Simulation summary

* bare Mo(110), surface Mo atom (bonded to 10 Mo, and to Cl and Ge of the adsorbate; 0.1 Å above the adsorbate-free surface's top heavy atom; one of 3 alike) beside reacted GeCl4 (split into Ge (on Mo) and 4 × Cl (on Mo)), coverage 0.89 per nm²: PBEsol ΔSCF on r2SCAN+rVV10 geometries (remark: its lab check passed, but had no case like this; other products may be lower) core-level Mo 3d5/2 binding energy (from the Fermi level, calibrated to one measured line) 227.84 eV, core-level Mo 3d5/2 binding-energy shift (relative to the substrate's own line) -0.06 eV